ordered AlP0.5Sb0.5 (space group R3m) by LDA → volume 24.0 Å³ per atom
Co4NiCu3 (space group P2) by MACE-MPA-0 (machine-learned potential) → formation energy 0.11 eV per atom
MoSeTe, 2D sheet, two layers, parallel, Se over Te by PBEsol (remark: doubtful) → electron affinity 3.51 eV
ordered LiTa0.5Nb0.5O3 (space group R3), 2 + 2 superlattice by PBEsol → computed band gap 3.55 eV
CsRbO2 (space group Pmmn), 3 + 3 superlattice by PBEsol → mean distance from Cs to its 6 nearest neighbours 2.948 Å
ordered In0.5Ga0.5O, 2D sheet, two layers, turned 180°, O over In by PBE (remark: doubtful) → work function 7.02 eV
PtAg4 (space group R-3m) by PBEsol → density of states within about 0.4 eV of the Fermi level 0.316 states/eV per atom
tungsten(IV) sulfide, 2D sheet, two layers, parallel, S over S by rev-vdW-DF2 → ionization potential 5.76 eV